Computed values

| Formula | Case | Method | Remark | Result |
|---|---|---|---|---|
| amorphous InGaZnO4 with 6.9 OH groups/nm² | N atom (in C6H17N2OZr; bonded to 2 C and Zr, and to Ga of the surface) of the adsorbed product of the step O-Zr(NEtMe)3* + H2O → O-Zr(NEtMe)2(OH)* + HNEtMe (earlier: Zr(NEtMe)4 binds at O-H and loses NEtMe as HNEtMe), coverage 0.86 × 10¹⁴ cm⁻² | r2SCAN ΔSCF on r2SCAN+rVV10 geometries | its lab check passed, but had no case like this; one small patch, and a learned potential made the glass; the surface is metastable, as it has a lower form; the product may have lower forms | N 1s binding energy (referenced to the vacuum level of the adsorbate-free surface, calibrated to one measured line) 403.48 eV |
| SiO2(101) (α-cristobalite, single SiOH: 4.9 nm⁻²) | adsorbed product of the step OH* + EtSH → SEt* + H2O, coverage 0.61 × 10¹⁴ cm⁻² | r2SCAN on r2SCAN+rVV10 geometries | the product may have lower forms | ΔE_vac (adsorbate-covered minus adsorbate-free surface) -0.24 eV |